Calculated properties

Cl-passivated Si(001)-2×1, band of the symmetric Si-Cl stretch of Cl bonded to Si (mixed with the Ge-Si stretch of Si bonded to three Cl and Ge; skeletal bend at Si bonded to three Cl and Ge; one mode per cell) at the reacting site after the step SiCl2(g) + Cl* → SiCl3* (at a surface Ge atom next to Ge), 2.4 nm² surface cell
functional: rev-vdW-DF2
remark: the product may have lower forms
harmonic wavenumber: 489 cm-1